Calculated properties

r²SCAN run on rhombohedral Ti2ScB4C in R-3m finished: 300 K resistivity of 8-nm-wide square nanowires calculated with the r²SCAN functional = 25.3 μΩ·cm
r²SCAN run on rhombohedral Ti2CO in R-3m finished: 300 K resistivity of 8-nm-wide square nanowires calculated with the r²SCAN functional = 19.2 μΩ·cm
r²SCAN run on orthorhombic HfGe2 in Fddd finished: 300 K resistivity of 8-nm-wide square nanowires calculated with the r²SCAN functional = 24.8 μΩ·cm
r²SCAN run on trigonal AgMg2B3 in P-3m1 finished: 300 K resistivity of 8-nm-wide square nanowires calculated with the r²SCAN functional = 19.9 μΩ·cm
r²SCAN run on LiNiBeSi in F-43m finished: 300 K resistivity of 8-nm-wide square nanowires calculated with the r²SCAN functional = 16.6 μΩ·cm
r²SCAN run on MgCuGe in P4/nmm finished: 300 K resistivity of 8-nm-wide square nanowires calculated with the r²SCAN functional = 20.2 μΩ·cm
r²SCAN run on rhombohedral WTaNa2O6 in R-3 finished: 300 K resistivity of 8-nm-wide square nanowires calculated with the r²SCAN functional = 37.7 μΩ·cm
r²SCAN run on hexagonal SnSc2N in P63/mmc finished: 300 K resistivity of 8-nm-wide square nanowires calculated with the r²SCAN functional = 24.8 μΩ·cm
r²SCAN run on hexagonal Al9Co2Ba in P6/mmm finished: 300 K resistivity of 8-nm-wide square nanowires calculated with the r²SCAN functional = 24.8 μΩ·cm
r²SCAN run on tetragonal SnAu2Y2 in P42/mnm finished: 300 K resistivity of 8-nm-wide square nanowires calculated with the r²SCAN functional = 41.6 μΩ·cm
r²SCAN run on hexagonal TaInS2 in P-6m2 finished: 300 K resistivity of 8-nm-wide square nanowires calculated with the r²SCAN functional = 55.3 μΩ·cm
r²SCAN run on Ti5ReOs4 in R-3m finished: 300 K resistivity of 8-nm-wide square nanowires calculated with the r²SCAN functional = 23.3 μΩ·cm
r²SCAN run on L12 Al3Mg finished: 300 K resistivity of 8-nm-wide square nanowires calculated with the r²SCAN functional = 13.6 μΩ·cm
r²SCAN run on rhombohedral Sn4Cu3 in R-3m finished: 300 K resistivity of 8-nm-wide square nanowires calculated with the r²SCAN functional = 22.6 μΩ·cm
r²SCAN run on tetragonal Bi2TaTi in P4mm finished: 300 K resistivity of 8-nm-wide square nanowires calculated with the r²SCAN functional = 21.5 μΩ·cm
r²SCAN run on orthorhombic MoTa2CN2 in Amm2 finished: 300 K resistivity of 8-nm-wide square nanowires calculated with the r²SCAN functional = 61.5 μΩ·cm
r²SCAN run on rhombohedral Na8CsBr in R3m finished: 300 K resistivity of 8-nm-wide square nanowires calculated with the r²SCAN functional = 20.5 μΩ·cm
r²SCAN run on hexagonal TaDyB4 in P6/mmm finished: 300 K resistivity of 8-nm-wide square nanowires calculated with the r²SCAN functional = 22.4 μΩ·cm
r²SCAN run on TaNb5Sn2 in P-4m2 finished: 300 K resistivity of 8-nm-wide square nanowires calculated with the r²SCAN functional = 156.9 μΩ·cm
r²SCAN run on rhombohedral Ga6Zn2Ni9Mg2 in R-3m finished: 300 K resistivity of 8-nm-wide square nanowires calculated with the r²SCAN functional = 9.3 μΩ·cm
r²SCAN run on CuAuAl4 in P4/mmm finished: 300 K resistivity of 8-nm-wide square nanowires calculated with the r²SCAN functional = 18.6 μΩ·cm
r²SCAN run on rhombohedral BeZr4B3N2 in R3m finished: 300 K resistivity of 8-nm-wide square nanowires calculated with the r²SCAN functional = 28.0 μΩ·cm
r²SCAN run on trigonal Sc3P2S in P-3m1 finished: 300 K resistivity of 8-nm-wide square nanowires calculated with the r²SCAN functional = 37.1 μΩ·cm
r²SCAN run on tetragonal Be3Au4 in I4/mmm finished: 300 K resistivity of 8-nm-wide square nanowires calculated with the r²SCAN functional = 19.5 μΩ·cm